DFT results

According to DFT-r2SCAN, orthorhombic GaCuNi (space group Amm2) has a mean atomic volume of 14.0 Å³/atom.